First-principles data

With vdW-DF-C09, we obtain for a neutral Mo vacancy defect (site 2 of 2) in δ-molybdenum mononitride (space group No. 186) (N-rich limit, 32-atom supercell) (remark: doubtful: it includes the strain energy of another functional's geometry) a formation enthalpy of -0.01 eV.
With r²SCAN+D3(BJ), we obtain for a neutral Se-on-S antisite defect in ordered WS0.5Se1.5 (space group No. 187) (36 atoms per supercell, pure elements as reference) a formation enthalpy of 0.46 eV.
With optB88-vdW, we obtain for a neutral Zr vacancy defect in TiZr2N3 (space group No. 164) (24 atoms per supercell, pure elements as reference) (remark: doubtful: it includes the strain energy of another functional's geometry) a formation enthalpy of 3.10 eV.
Calculations on a neutral lattice vacancy (site 2 of 2) in 4H-germanium (space group No. 194) (32 atoms per supercell, pure elements as reference) with GFN1-xTB (tight binding) yield a formation enthalpy of 0.78 eV.
Calculations on a neutral O vacancy defect (5-fold site) in LuBa2Cu3O6 (space group No. 123) (48 atoms per supercell, pure elements as reference) with r²SCAN yield a formation enthalpy of 4.50 eV.
With SevenNet-l3i5 (machine-learned potential), we obtain for a neutral Nb vacancy defect in Ta2NbCN2 (space group No. 1) (36 atoms per supercell, pure elements as reference) a formation enthalpy of 4.47 eV.
Calculations on a neutral S vacancy defect in ordered AlTe0.25Se0.5S0.25 (space group No. 156) (32 atoms per supercell, pure elements as reference) with LDA (remark: doubtful: it includes the strain energy of another functional's geometry) yield a formation enthalpy of 4.05 eV.
With r²SCAN+SOC, we obtain for the neutral B interstitial in ordered Hf0.5Ti0.5Ge0.5Si1.5 (space group No. 5) (36 atoms per supercell, pure elements as reference) (remark: doubtful: it includes the strain energy of another functional's geometry) a formation enthalpy of 0.76 eV.